Task: estimate the r2SCAN+U result for Ce2SrRb3O6 (C2/m).
Answer: number of electrons in occupied 2p states per O atom 5.0 and oxygen 2p band centre (filled states only, Fermi level at zero) -3.33 eV

Task: estimate the DFT-r2SCAN result for Na2CuP (Cmcm).
Answer: number of electrons in occupied 3d states per Cu atom 9.8, barycentre of the filled part of the Cu 3d band referenced to the valence band edge E_v -2.55 eV, number of electrons in occupied 3p states per P atom 4.6 and barycentre of the filled part of the P 3p band referenced to the valence band edge E_v -2.13 eV

Task: estimate the r2SCAN+U result for vanadyl molybdate (Cm).
Answer: number of electrons in occupied 3d states per V atom 3.0, barycentre of the filled part of the V 3d band referenced to the valence band edge E_v -3.50 eV, number of electrons in occupied 4d states per Mo atom 3.3, barycentre of the filled part of the Mo 4d band referenced to the valence band edge E_v -5.84 eV, number of electrons in occupied 2p states per O atom 4.7 and barycentre of the filled part of the O 2p band referenced to the valence band edge E_v -4.05 eV

Task: estimate the DFT-r2SCAN result for MnFeGe (P-62m).
Answer: number of electrons in occupied 4p states per Ge atom 3.2 and germanium 4p band centre (filled states only, Fermi level at zero) -4.14 eV

Task: estimate the DFT-r2SCAN result for Ti2RhN (R-3m).
Answer: number of electrons in occupied 3d states per Ti atom 2.7, titanium 3d band centre (filled states only, Fermi level at zero) -2.86 eV, number of electrons in occupied 4d states per Rh atom 8.3, rhodium 4d band centre (filled states only, Fermi level at zero) -2.91 eV, number of electrons in occupied 2p states per N atom 4.1 and nitrogen 2p band centre (filled states only, Fermi level at zero) -5.67 eV

Task: estimate the r2SCAN+rVV10 result for BaAgAs (P-6m2).
Answer: number of electrons in occupied 5p states per Ba atom 6.0, barium 5p band centre (filled states only, Fermi level at zero) -14.01 eV, number of electrons in occupied 4d states per Ag atom 9.8, silver 4d band centre (filled states only, Fermi level at zero) -5.34 eV, number of electrons in occupied 4s states per As atom 1.8 and arsenic 4s band centre (filled states only, Fermi level at zero) -10.81 eV

Q: What does r2SCAN+rVV10 give for HgCaK2Sb2 (Ibam)?
A: The number of electrons in occupied 3p states per K atom is 6.0, the barycentre of the filled part of the K 3p band referenced to the valence band edge E_v is -14.49 eV, the number of electrons in occupied 5d states per Hg atom is 10, the barycentre of the filled part of the Hg 5d band referenced to the valence band edge E_v is -6.66 eV, the number of electrons in occupied 5s states per Sb atom is 1.8 and the barycentre of the filled part of the Sb 5s band referenced to the valence band edge E_v is -8.27 eV.

Q: What does DFT-r2SCAN give for Fr3Lu(PO4)2 (P-3m1)?
A: The number of electrons in occupied 2p states per O atom is 5.1 and the barycentre of the filled part of the O 2p band referenced to the valence band edge E_v is -2.29 eV.

Task: estimate the DFT-r2SCAN result for RuMnTaTi (F-43m).
Answer: number of electrons in occupied 4d states per Ru atom 7.3 and ruthenium 4d band centre (filled states only, Fermi level at zero) -3.46 eV

Q: What does r2SCAN+rVV10 give for UCe3Rb4Se8 (R-3m)?
A: The number of electrons in occupied 5f states per U atom is 3.2, the barycentre of the filled part of the U 5f band referenced to the valence band edge E_v is -0.13 eV, the number of electrons in occupied 4p states per Se atom is 4.8 and the barycentre of the filled part of the Se 4p band referenced to the valence band edge E_v is -3.12 eV.

Task: estimate the DFT-r2SCAN result for SnIr2Mg2 (C2/c).
Answer: number of electrons in occupied 5d states per Ir atom 8.4, iridium 5d band centre (filled states only, Fermi level at zero) -2.58 eV, number of electrons in occupied 5s states per Sn atom 1.5, tin 5s band centre (filled states only, Fermi level at zero) -8.06 eV, number of electrons in occupied 5p states per Sn atom 3.1 and tin 5p band centre (filled states only, Fermi level at zero) -3.82 eV

Task: estimate the DFT-r2SCAN result for Ga4CuIr3La2 (P-4m2).
Answer: number of electrons in occupied 5d states per La atom 2.0, lanthanum 5d band centre (filled states only, Fermi level at zero) -2.92 eV, number of electrons in occupied 4f states per La atom 0.2, lanthanum 4f band centre (filled states only, Fermi level at zero) -1.94 eV, number of electrons in occupied 5d states per Ir atom 8.1 and iridium 5d band centre (filled states only, Fermi level at zero) -2.64 eV

Q: What does DFT-r2SCAN give for Ru2WV3 (P4/mmm)?
A: The number of electrons in occupied 3d states per V atom is 3.8, the vanadium 3d band centre (filled states only, Fermi level at zero) is -2.57 eV, the number of electrons in occupied 5d states per W atom is 5.1, the tungsten 5d band centre (filled states only, Fermi level at zero) is -2.78 eV, the number of electrons in occupied 4d states per Ru atom is 7.3 and the ruthenium 4d band centre (filled states only, Fermi level at zero) is -3.47 eV.

Q: What does DFT-r2SCAN give for GaIn3Pt12 (P4/mmm)?
A: The number of electrons in occupied 4s states per Ga atom is 1.3, the gallium 4s band centre (filled states only, Fermi level at zero) is -6.75 eV, the number of electrons in occupied 4p states per Ga atom is 2.1 and the gallium 4p band centre (filled states only, Fermi level at zero) is -4.94 eV.

Q: What does DFT-r2SCAN give for Nb3InBa4O12 (Im-3m)?
A: The number of electrons in occupied 5p states per Ba atom is 5.9, the barium 5p band centre (filled states only, Fermi level at zero) is -13.80 eV, the number of electrons in occupied 5s states per In atom is 0.5, the indium 5s band centre (filled states only, Fermi level at zero) is -8.59 eV, the number of electrons in occupied 5p states per In atom is 0.7 and the indium 5p band centre (filled states only, Fermi level at zero) is -6.55 eV.

Task: estimate the DFT-r2SCAN result for Nb3Cu2Se6 (Cmc21).
Answer: number of electrons in occupied 3d states per Cu atom 9.7, copper 3d band centre (filled states only, Fermi level at zero) -2.58 eV, number of electrons in occupied 4d states per Nb atom 4.2, niobium 4d band centre (filled states only, Fermi level at zero) -2.67 eV, number of electrons in occupied 4p states per Se atom 4.5 and selenium 4p band centre (filled states only, Fermi level at zero) -3.80 eV

Q: What does DFT-r2SCAN give for Sc4MgC2Se (P-6m2)?
A: The number of electrons in occupied 3d states per Sc atom is 1.7, the scandium 3d band centre (filled states only, Fermi level at zero) is -2.51 eV, the number of electrons in occupied 2p states per C atom is 3.6, the carbon 2p band centre (filled states only, Fermi level at zero) is -2.27 eV, the number of electrons in occupied 4p states per Se atom is 4.7 and the selenium 4p band centre (filled states only, Fermi level at zero) is -3.91 eV.

Task: estimate the DFT-r2SCAN result for KMg2Cl5 (Cmcm).
Answer: number of electrons in occupied 3p states per K atom 6.0, barycentre of the filled part of the K 3p band referenced to the valence band edge E_v -11.32 eV, number of electrons in occupied 3p states per Cl atom 5.8 and barycentre of the filled part of the Cl 3p band referenced to the valence band edge E_v -1.58 eV

Task: estimate the DFT-r2SCAN result for Ga2FeZr6 (P-62m).
Answer: number of electrons in occupied 4p states per Ga atom 2.5 and gallium 4p band centre (filled states only, Fermi level at zero) -1.98 eV

Task: estimate the DFT-r2SCAN result for Y3SbO3 (C2/m).
Answer: number of electrons in occupied 2p states per O atom 4.9 and barycentre of the filled part of the O 2p band referenced to the valence band edge E_v -5.52 eV

Q: What does r2SCAN+rVV10 give for C12H8N4NiO2 (P21/c)?
A: The number of electrons in occupied 2p states per N atom is 3.3, the barycentre of the filled part of the N 2p band referenced to the valence band edge E_v is -4.90 eV, the number of electrons in occupied 1s states per H atom is 0.6 and the barycentre of the filled part of the H 1s band referenced to the valence band edge E_v is -6.72 eV.

Task: estimate the r2SCAN+U result for ericlaxmanite (Cu4O9As2).
Answer: number of electrons in occupied 2p states per O atom 5.1 and barycentre of the filled part of the O 2p band referenced to the valence band edge E_v -2.99 eV

Task: estimate the r2SCAN+rVV10 result for C2H5BrN6PbS (P21/c).
Answer: number of electrons in occupied 4p states per Br atom 5.6 and barycentre of the filled part of the Br 4p band referenced to the valence band edge E_v -1.76 eV

Q: What does DFT-r2SCAN give for GaMnCu2S4 (I-42m)?
A: The number of electrons in occupied 4p states per Ga atom is 1.7, the number of electrons in occupied 3p states per S atom is 4.8 and the sulfur 3p band centre (filled states only, Fermi level at zero) is -3.73 eV.